Simulation summary

With HSEsol, we obtain for Cd2HgS4Sn in I-4 (remark: doubtful: it includes the strain energy of another functional's geometry) an excess enthalpy over a mechanical mixture of I-42m SnHg3S4 and I-42m SnCd3S4 of 1.683 meV per atom.